{"compound": "K5CuAs2", "space_group": "P63/mmc", "method": "an independent-particle absorption spectrum (r2SCAN+rVV10, shifted to HSE06's gap)", "birefringence Δn at 589 nm": 1.160, "refractive index at 589 nm": 3.13, "calculated absorption onset relative to the band gap [eV]": 0.65}
{"compound": "Sc2RuIn", "space_group": "Fm-3m", "method": "r2SCAN, from the Fermi surface", "mean plasma energy ħω_p [eV]": 4.50}